DFT results

MoY2SiO8 (I-4) by r2SCAN+SOC -> valence spin splitting 10 meV, conduction spin splitting 0.00 meV